Simulation summary

Task: estimate the r2SCAN+rVV10 result for the etch step F(g) → F (on the site's own Si), with none of the surface's bonds parted (the first reaction of F• near the Si-Si back bond of (*Si)3SiCl) on Si(111) with a full layer of Cl, one on each top Si atom (1.15 nm² surface cell) (remark: its electronic state is in doubt).
Answer: new Si–F bond length in the product 1.65 Å